{"formula": "low-density amorphous structure of InGaZnO₄ at 5.24 grams per cubic centimetre", "case": "Zn atom (bonded to 4 O; to 5 O without the defect; 4.00 Å from the defect) at an O vacancy holding one H (charge +1; as H on metal; the missing O was bonded to 2 In and 1 Ga; nearest metals In at 2.0 Å, Ga at 2.0 Å, In at 2.1 Å, Ga at 3.0 Å and In at 3.5 Å)", "xc": "LAK on r2SCAN geometries", "remark": "such values missed their lab check; a learned potential made the glass", "QCC C_Q for Zn-67 [MHz]": 23.4}